Computed values

We ran LDA on Sc2NbVO7 (Cm) (remark: doubtful: it includes the strain energy of another functional's geometry) and found that its energy of mixing from Sc2V2O7 and Sc2Nb2O7 in the C2/m structure is 1.358 meV/atom.